B2GP-PLYP-D3(BJ)//ωB97X-D3(BJ) gives the gas-phase ion-pair formation e⁻ + ZrCl2(NEt2) → ZrCl2⁻ + NEt2⁺ (rearranged) + e⁻ (remark: not checked against measurements) a reaction threshold energy from thermochemistry at 0 K of 7.83 eV.
PBE0-D3(BJ)//ωB97X-D3(BJ) gives the gas-phase dissociative electron attachment e⁻ + RuO3 → RuO2⁻ + O (remark: not checked against measurements) a reaction threshold energy from thermochemistry at 0 K of 1.89 eV.
ωB97M-V//ωB97X-D3(BJ) predicts that the gas-phase dissociative electron attachment e⁻ + Ge(SiH3)2 → Ge(SiH3)⁻ + SiH3 (remark: not checked against measurements) has a reaction threshold energy from thermochemistry at 0 K of 0.93 eV.
r²SCAN-D4//ωB97X-D3(BJ) gives the gas-phase dissociative ionization e⁻ + As(SiMe3)Cl2 → As(SiMe3)Cl + Cl⁺ + 2 e⁻ (remark: not checked against measurements) a reaction threshold energy from thermochemistry at 0 K of 16.27 eV.
r²SCAN-D4//ωB97X-D3(BJ) gives dissociative electron capture by gaseous SeOCl to give SeO + Cl⁻ (remark: not checked against measurements) a reaction threshold energy from thermochemistry at 0 K of -1.17 eV.
r²SCAN-D4//ωB97X-D3(BJ) gives the gas-phase dissociative ionization e⁻ + Al(SiMe3)Cl2 → AlCl2 + SiMe3⁺ + 2 e⁻ (remark: not checked against measurements) a reaction threshold energy from thermochemistry at 0 K of 9.14 eV.
r²SCAN-D4//ωB97X-D3(BJ) predicts that the gas-phase dissociative ionization e⁻ + tBuF → CH3CF(CH2)CH3⁺ (rearranged) + H + 2 e⁻ (parent molecule: tert-butyl fluoride) has a reaction threshold energy from thermochemistry at 0 K of 11.11 eV.
CCSD(T)//ωB97X-D3(BJ) gives the TaCl + F⁺ + 2e⁻ channel in the electron ionization of gas-phase TaFCl (remark: not checked against measurements; includes a large, rough spin-orbit shift; a ground state's spin is unsure) a reaction threshold energy from thermochemistry at 0 K of 23.89 eV.
CCSD(T)//ωB97X-D3(BJ) gives the reaction SOCl2(g) + e⁻ → SOCl⁺(g) + Cl⁻(g) + e⁻ (remark: not checked against measurements) a reaction threshold energy from thermochemistry at 0 K of 8.07 eV.
ωB97M-V//ωB97X-D3(BJ) predicts that the gas-phase dissociative ionization e⁻ + TaO(OMe) → Ta(OMe) + O⁺ + 2 e⁻ (remark: not checked against measurements; spin-contaminated) has a reaction threshold energy from thermochemistry at 0 K of 21.79 eV.
ωB97M-V//ωB97X-D3(BJ) gives the gas-phase dissociative ionization e⁻ + GaEt2Cl → GaEtCl + C2H5⁺ + 2 e⁻ (remark: not checked against measurements) a reaction threshold energy from thermochemistry at 0 K of 10.93 eV.
B2GP-PLYP-D3(BJ)//ωB97X-D3(BJ) gives the gas-phase dissociative ionization e⁻ + La(vinyl)Cl2 → LaCl2⁺ + C2H3 + 2 e⁻ (remark: not checked against measurements) a reaction threshold energy from thermochemistry at 0 K of 9.36 eV.
CCSD(T)//ωB97X-D3(BJ) gives the gas-phase dissociative ionization e⁻ + AlH2(NCO) → AlH(NCO) + H⁺ + 2 e⁻ (remark: not checked against measurements) a reaction threshold energy from thermochemistry at 0 K of 17.21 eV.
PBE0-D3(BJ)//ωB97X-D3(BJ) predicts that the gas-phase dissociative electron attachment e⁻ + Ir(iPr-amd)(CO) → Ir(CO) + iPr-amd⁻ (iPr-amd: N,N'-diisopropylacetamidinato) (remark: not checked against measurements) has a reaction threshold energy from thermochemistry at 0 K of 1.87 eV.
PBE0-D3(BJ)//ωB97X-D3(BJ) gives the gas-phase dissociative ionization e⁻ + Cu(acac) → Cu⁺ + acac + 2 e⁻ (acac: acetylacetonato) (remark: not checked against measurements) a reaction threshold energy from thermochemistry at 0 K of 11.23 eV.
r²SCAN-D4//ωB97X-D3(BJ) gives the gas-phase dissociative electron attachment e⁻ + MoCl3(PMe3)2 → MoCl2(PMe3)2⁻ + Cl (remark: not checked against measurements; a ground state's spin is unsure) a reaction threshold energy from thermochemistry at 0 K of 3.02 eV.